## HfO2 in the orthorhombic Pbcn structure with 6.25% Ba and 12.5% Nb substitution on the cation sublattice, fully relaxed, single Hf26Nb4Ba2O64 SQS
r2SCAN+rVV10 results
mean Bader charge of Nb: 2.88 e
mean Bader charge of Hf: 2.73 e
mean Bader charge of Ba: 1.57 e
mean Bader charge of O: -1.34 e